Calculated properties

- an O dangling bond (backed by one Si) near the interface of SiO2 on Si(111) (model 2), 0.7 Å into the amorphous SiO2 from interface 2: TASK (remark: one site in one model; the same calculation in HSE06 missed its lab check) 0/-1 trap level above the silicon valence band edge 0.10 eV
- interstitial H near the interface of HfO2/SiO2 on Si(110), 2.3 Å into the amorphous HfO2 from interface 3, the second interface of SiO2 with HfO2, bonded to 1 O at charge +1, bonded to 3 Hf at charge -1: TASK (remark: one site in one model; one charge is only metastable; the same calculation in HSE06 missed its lab check) 0/-1 trap level above the silicon valence band edge -0.72 eV